MgCdS2, (010)-oriented film, thickness ~13 Å, Zn replacing the outermost Mg atoms / hybrid DFT (HSE06) / calculated minimum vertical band gap: 1.204 eV
SrAu2SiSe4 [I222] / r2SCAN+D4 / calculated minimum vertical band gap: 1.483 eV
InGa5Se2S4 [Cm, No. 8], 2D sheet, 2-layer stack / HSE12 / calculated minimum vertical band gap: 2.837 eV
La2PdO2 [I4/mmm, No. 139], (101) face, slab thickness = 11.3 Å / hybrid DFT (HSE06) (remark: doubtful: the gap is so narrow that the bands may be crossed or inverted) / calculated minimum vertical band gap: 0.114 eV
YFBr2 [Immm], sheet, 2 layers / HSEsol / calculated minimum vertical band gap: 5.057 eV
Zr2S3Se [C2/m, No. 12] / r2SCAN+D3(BJ) / calculated minimum vertical band gap: 1.084 eV
Ge4SSe2Te [Pm, No. 6] / r2SCAN+rVV10+SOC / calculated minimum vertical band gap: 0.950 eV
SnWMoS6 [Cm, No. 8] / HSE06+D3 / calculated minimum vertical band gap: 1.084 eV